Simulation summary

compound & system & method & remark & standard free energy change ΔG° at 25 °C [kJ/mol] \\
\hline
aqueous conversion of [Zn(CH2N5)2(OH)(H2O)]⁻ (distorted tetrahedral, singlet, ligand bound by 2 ring N) to [Zn(CH2N5)2(OH)]⁻ (trigonal planar, singlet, ligand bound by 2 ring N) & balanced by liquid water; ligand, in any protonation state: 5-aminotetrazolate & LC-ωPBE-D3(BJ)/SMD//B3LYP-D4 with no outer waters & not checked against measurements & 13.1 \\